Computed values

AlN (Fm-3m) was studied in PBEsol, where its highest phonon frequency at q = 0 for the cell used in the calculation equals 709.6 cm-1.